Computed values

Within PBE, AgSn in Pm-3m is found to have a density of states within about 0.2 eV of the Fermi level of 0.363 states/eV per atom.

anatase O2Ti ((100)-plane biaxial strain: +3%) was studied in GFN1-xTB (tight binding) (remark: doubtful), where its hole mass (harmonic mean over directions) equals 1.107 m_e. Measurements on unstrained O2Ti (anatase, I41/amd) find a hole mass of 0.8 m_e (298 K).

Within PBE, cubic perovskite CoO3Sr in Pm-3m, cubic (spin-restricted) (remark: doubtful) is found to have a density of states within about 0.4 eV of the Fermi level of 1.278 states/eV per atom.

Within r2SCAN, AsBrMg2 in R3m, rhombohedral (P = 8 GPa) is found to have a volume of 23.6 Å³ per atom.

ordered Ta0.5Nb0.5P in Imm2, orthorhombic ((010)-plane biaxial strain: +2.4%) was studied in HSE03, where its calculated band gap equals 0.00 eV.

TaVH in Cm was studied in PBEsol, where its lattice constant a equals 4.602 Å, its lattice constant b equals 3.222 Å, its lattice constant c equals 4.481 Å, its density equals 11.64 g/cm³, its mean distance to the nearest neighbour equals 1.829 Å and its β of the conventional cell equals 90.19 °.

CdHgSe2 in P-4m2 was studied in PBEsol, where its shear modulus (Hill average) equals 14.79 GPa, its Young's modulus (Hill average) equals 40.52 GPa, its elastic constant C11 equals 76.89 GPa, its elastic constant C12 equals 32.51 GPa, its elastic constant C13 equals 46.37 GPa and its elastic constant C33 equals 62.42 GPa.

Within SevenNet-0 (machine-learned potential), ordered PdGe0.5Si0.5 in P21/m, monoclinic is found to have a bulk modulus of 118 GPa.